{"formula": "AlPtHfLi", "sg": "F-43m", "xc": "r2SCAN", "formation energy [eV/atom]": -0.95}
{"formula": "Mg2BaLi2GeTe2(10-14) slab", "sg": "R-3m", "xc": "r2SCAN+rVV10", "surface energy [J/m2]": 0.46}
{"formula": "NdRbF4", "sg": "R-3m", "xc": "r2SCAN+U", "formation energy [eV/atom]": -3.94}
{"formula": "AlGeAsO6", "sg": "P4_2nm", "case": "interstitial F atom", "xc": "the study of a defect (r2SCAN, against HSE06's band edges)", "defect's formation energy in mid-gap, under the growth that favours it [eV]": 5.81, "mid-gap cost of interstitial F from its element [eV]": 3.01}
{"formula": "BiNa2", "sg": "Immm", "xc": "r2SCAN+rVV10", "density [g/cm³]": 4.81, "energy above competing phases [meV/atom]": 49, "cohesive energy [eV/atom]": 2.01, "states at Fermi level [per eV per atom]": 0.22}
{"formula": "CsErO2", "sg": "P63/mmc", "xc": "r2SCAN", "shear modulus [GPa]": 47, "Young's modulus [GPa]": 121}
{"formula": "AlNi2NaO6(001) slab", "sg": "Cmcm", "case": "non-spin-polarized", "xc": "r2SCAN+U+rVV10", "surface energy [J/m2]": 0.57}
{"formula": "CuSr6Ba23O30", "sg": "P1", "xc": "PBE0", "theoretical band gap [eV]": 3.35}